DFT results

otherwise clean GaAs(110), reaction C2H5* + H* → C2H6(g) (recombinative desorption) at two top atoms that face each other across a trough (Ga-C2H5 and As-H), 1.35 nm² cell by RPBE//r²SCAN+rVV10 (remark: not checked against measurements) -> reaction energy (to the separated products) -1.17 eV, reaction energy (to the adsorbed products, before desorption) -0.98 eV, desorption energy of the gaseous product -0.19 eV
CH3CH2I* dissociation to CH2CH2I* + H* on CO/Rh(111) with 9.9 CO species/nm², in-plane cell area 1.01 nm² by rev-vdW-DF2 (remark: not checked against measurements) -> reaction energy (each species adsorbed separately) 0.87 eV
the reaction cyclo[CCHCHCHCHCH]* → cyclo[CCCHCHCHCH]* + H* on Si/Ti-terminated C54-TiSi2(131) (axes a < b < c) by optB88-vdW//rev-vdW-DF2 (remark: not checked against measurements) -> reaction energy (each species adsorbed separately) 0.18 eV
step in which surface-bound cyclopentadienyl reacts with one O adatom to leave the CCHCHCHCH ring and OH bound to Cu(111) by r²SCAN+rVV10//rev-vdW-DF2 (remark: not checked against measurements) -> reaction energy (each species adsorbed separately) 0.58 eV
CCHCHCHCO(ads) → CCHCHCHC(ads) + O(ads) on the Ir(100) surface by rev-vdW-DF2 (remark: not checked against measurements) -> reaction energy (each species adsorbed separately) -0.07 eV
surface step HCl_ads → Cl_ads + H_ads on CoSi2(111) (Si-terminated) with 5.4 N per nm² preadsorbed, in-plane cell area 1.12 nm² by RPBE//rev-vdW-DF2 (remark: not checked against measurements; the surface itself rearranges; the layer rearranges into a lower form than its reference; an adsorbed state may be short-lived; only a state on top of the layer, and a chemisorbed one may have been missed; may include a further rebuilding of the surface; the layer is metastable) -> reaction energy (each species adsorbed separately) -0.81 eV
dissociation of adsorbed CH3CH(CH2)NC(CH3)NC(CH3)CH3 into CH3C(CH3)NC(CH3)NCH(CH2)CH2* and H* on Al-terminated NiAl(100) by RPBE//rev-vdW-DF2 (remark: not checked against measurements) -> reaction energy (each species adsorbed separately) -0.39 eV
bare W(110), reaction WF4* → WF3* + F* (further dissociation; following WF6 → WF5* + F* and then WF5* → WF4* + F*; the grafted W is bonded to four W of the surface), 1.13 nm² cell by rev-vdW-DF2//r²SCAN+rVV10 (remark: not checked against measurements) -> reaction energy -0.17 eV, reaction energy (to the product, at the best site found) -0.30 eV
a-SiCN:H with 21 at.% H (modeled as Si46N32C26H28), reaction Si-C + HCl → Si-Cl + H-C of one molecule with one Si-C bond, at one 1.94 Å Si–C bond selected for a low transition-state energy, attacked Si coordinated by 2 N and 2 C, leaving C by 4 Si at 85°, 91° and 134° to that bond by r²SCAN on r²SCAN+rVV10 geometries (remark: the same calculation in r2SCAN+rVV10 missed its lab check on reaction energies; the glass is a bond-switching model; this glass's gap and easiest reactions may be those of defects) -> reaction energy (from the free gas and the empty glass, negative if favourable) 0.23 eV
amorphous SiO2 with 4.1 OH per nm², reaction O-H* + (O)2Ta(NMe2)3* → (O)3Ta(NMe2)2* + HNMe2 (later ligand exchange; following O-H* + Ta(NMe2)5 → O-Ta(NMe2)4* + HNMe2 and then O-H* + O-Ta(NMe2)4* → (O)2Ta(NMe2)3* + HNMe2; the grafted Ta is bonded to two O of the surface), 1.45 nm² cell by r²SCAN+rVV10 (remark: not checked against measurements; one patch of a glass that a learned potential made) -> reaction energy (to the separated products) 0.58 eV, reaction energy (to the adsorbed products, before desorption) -0.26 eV, desorption energy of the gaseous product 0.83 eV
reaction Al(EtCp)I2* → Al(EtCp)I* + I* on Al-terminated Ni2Al3(10-11) by r²SCAN+rVV10//rev-vdW-DF2 (remark: this method puts whole depositions too far uphill; an adsorbate's ring lies on the surface, and has nearly left its metal) -> reaction energy (each species adsorbed separately) -0.28 eV
BPSG with an atomic ratio B:P:Si = 3:2:14 (modeled as Si28B6P4O75), reaction P-O + HBr → P-Br + H-O of one molecule with one P-O bond, for one 1.56 Å bond taken as typical, with O (linking 1 P and 1 Si at 138°) displaced from the attacked P (4-fold coordinated by O) by r²SCAN on r²SCAN+rVV10 geometries (remark: the same calculation in r2SCAN+rVV10 missed its lab check on reaction energies; the glass is a bond-switching model) -> reaction energy (from the free gas and the empty glass, negative if favourable) 1.04 eV
dissociation of adsorbed CH3CH(CH2)NCHCH into adsorbed CH3CH(CH)NCHCH and H on Ni/Si-terminated NiSi(010) (b < a < c setting) by r²SCAN+rVV10//rev-vdW-DF2 (remark: not checked against measurements) -> reaction energy (each species adsorbed separately) 0.48 eV
reaction SiH2I2* → SiH2I* + I* on Ni-terminated δ-Ni2Si(100) (axes b < a < c) precovered with 5.7 I per nm², in-plane cell area 1.05 nm² by RPBE//rev-vdW-DF2 (remark: not checked against measurements; an adsorbed state may be short-lived) -> reaction energy (each species adsorbed separately) 0.41 eV
Al(C2H5)3I* → Al(C2H5)3* + I* on Al/Cu-terminated θ-CuAl2(101) by r²SCAN+rVV10//rev-vdW-DF2 (remark: this method puts whole depositions too far uphill) -> reaction energy (each species adsorbed separately) -0.59 eV
reaction Zr(CH3O)(MeCp)2(CH3)* → Zr(MeCp)2(CH3)* + CH3O* on Si-terminated ZrSi2(021) (axes c < a < b) by RPBE//rev-vdW-DF2 (remark: this method puts whole depositions too far uphill) -> reaction energy (each species adsorbed separately) 0.14 eV